DFT results

[PBEsol+DMFT] Mn2Pd6Ag (C2/m, no. 12) (remark: not the ground state): long-time d-shell moment in the paramagnet (maximum over sites) = 4.139 μ_B, maximum instantaneous local moment of a d shell = 4.210 μ_B
[PBEsol+DMFT] Ag3VS3Se (R3m, no. 160), Pb_{Ag} defect, 1/12 substitution: long-time d-shell moment in the paramagnet (maximum over sites) = 1.323 μ_B, maximum instantaneous local moment of a d shell = 2.046 μ_B
[PBEsol+DMFT] ruthenium (R-3m, no. 166), (0001)-oriented surface, thickness t = 4.3 Å: long-time d-shell moment in the paramagnet (maximum over sites) = 0.180 μ_B, maximum instantaneous local moment of a d shell = 1.632 μ_B, QP mass enhancement = 1.260
[PBEsol+DMFT] HfFe4Pd (F-43m): long-time d-shell moment in the paramagnet (maximum over sites) = 1.575 μ_B, maximum instantaneous local moment of a d shell = 2.268 μ_B